Computed values

Within SevenNet-0+D3(BJ) (machine-learned potential), MgAg2TiSe4 (I-4) (remark: without LO-TO splitting) is found to have a highest zone-center phonon frequency of 303 cm-1.
Within r2SCAN meta-GGA, Ag2AlBaMg (No. 119) (remark: without LO-TO splitting) is found to have a highest zone-center phonon frequency of 220 cm-1.
Within MACE-MPA-0 (machine-learned potential), CoCuHfSi2 (No. 119) (in the HfRhCuSi2 lattice) (remark: without LO-TO splitting) is found to have a highest zone-center phonon frequency of 407 cm-1.
AgH4MoNSe4 (No. 82) was studied in r²SCAN+D3(BJ) (remark: without LO-TO splitting), where its highest zone-center phonon frequency equals 3367 cm-1.